Simulation summary

Task: estimate the vdW-DF3-opt2 result for a neutral Au vacancy (7-fold site) in orthorhombic Au$_2$Ca$_2$Ba (space group Cmc2$_1$, no. 36) (30-atom simulation cell).
Answer: density of states within about 0.4 eV of the Fermi level 0.739 states/eV per atom

Task: estimate the PBEsol result for tetragonal Pd$_{14}$MnMg (space group P4/mmm, no. 123).
Answer: density of states within about 0.4 eV of the Fermi level 1.240 states/eV per atom, spin polarisation near the Fermi level 3.30 % and largest spin moment on one atom 3.931 μB

Task: estimate the HSE12s result for Cu substituting for Pd in MgRh2PdB (space group P2/m) (1 in 6).
Answer: density of states within about 0.4 eV of the Fermi level 0.537 states/eV per atom

Task: estimate the BEEF-vdW result for a Ti-for-Zr substitution in tetragonal Ag$_2$Zr (space group I4/mmm, no. 139) (1/9 substitution).
Answer: density of states within about 0.4 eV of the Fermi level 0.591 states/eV per atom, spin polarisation near the Fermi level 5.28 %, net spin moment of the cell 0.403 μB and largest spin moment on one atom 0.795 μB

Task: estimate the LDA result for orthorhombic Ni$_5$CoZrSi$_6$ (space group Cmm2, no. 35) (remark: doubtful: the average over energy may be far from the value at the Fermi level itself, and can even change the other way).
Answer: density of states within about 0.4 eV of the Fermi level 0.609 states/eV per atom

Q: What does WC give for hexagonal Al$_3$NiCuIrY$_3$ (space group P-6, no. 174)?
A: The density of states within about 0.4 eV of the Fermi level is 0.785 states/eV per atom.

Q: What does HISS give for tetragonal NbHf$_4$C$_5$ (space group I4/m, no. 87)?
A: The density of states within about 0.4 eV of the Fermi level is 0.142 states/eV per atom.

Q: What does PBEsol+SOC give for tetragonal Co$_3$Mo (space group I4/mmm, no. 139)?
A: The density of states within about 0.4 eV of the Fermi level is 1.165 states/eV per atom, the largest spin moment on one atom is 0.996 μB and the largest orbital moment on one atom, in size is 0.052 μB.

Task: estimate the v2-sregTM result for a Sc-for-Ti substitution in cubic Cu$_2$Ti (space group Fd-3m, no. 227) (1/8 substitution).
Answer: density of states within about 0.4 eV of the Fermi level 1.054 states/eV per atom, spin polarisation near the Fermi level 29.33 %, net spin moment of the cell 11.87 μB and largest spin moment on one atom 1.095 μB

Task: estimate the r²SCAN result for CaRu2S5O (space group Cm).
Answer: density of states within about 0.4 eV of the Fermi level 0.409 states/eV per atom

Q: What does r²SCAN give for Sr2Pt3AuSi4 (space group P-4m2)?
A: The density of states within about 0.4 eV of the Fermi level is 0.401 states/eV per atom.

Q: What does HSE06 give for a Bi-for-Si substitution (site 4 of 4) in monoclinic Pd$_3$CoSi$_4$ (space group Pm, no. 6) (1/16 substitution)?
A: The density of states within about 0.4 eV of the Fermi level is 0.214 states/eV per atom.